Calculated properties

PBEsol on HSE06 geometries run on alpha-quartz silicon(IV) oxide, oxygen vacancy defect adjacent to magnesium replacing silicon, charge +1, spin 1/2, about C1 symmetry, nucleus: O with 1 Si at 1.57 Å and 1 Mg at 1.80 Å, 3.14 Å from the atom with the most spin (remark: HSE06, which gave the structure, may spread the hole too far) finished: a_iso(¹⁷O) = -2.73 MHz, uniaxial hyperfine constant b of the oxygen-17 nucleus (A∥ = a + 2b) = -16.3 MHz, oxygen-17 quadrupole coupling constant (QCC) = -2.07 MHz, Voronoi atomic spin population ρ = 0.111 electrons
PBEsol on HSE06 geometries run on monoclinic hafnium dioxide, oxygen vacancy defect, charge -2, spin 1, on the O site with 4 Hf at a mean 2.20 Å, about C1 symmetry, nucleus: O with 4 Hf at 2.11 to 2.25 Å, 4.53 Å from the atom with the most spin (remark: the ground state is unsure) finished: a_iso(¹⁷O) = -0.75 MHz, uniaxial hyperfine constant b of the oxygen-17 nucleus (A∥ = a + 2b) = -1.43 MHz, oxygen-17 quadrupole coupling constant (QCC) = 0.45 MHz, Voronoi atomic spin population ρ = 0.038 electrons